First-principles data

r2SCAN gives orthorhombic TiNb3Al4 [#31] an ε″ (interband, 0.5 eV) of 57, an ε″ (interband, 0.75 eV) of 42, an ε″ (interband, 1 eV) of 36, an ε″ (interband, 1.25 eV) of 33, an ε″ (interband, 1.5 eV) of 29 and an ε″ (interband, 2 eV) of 25.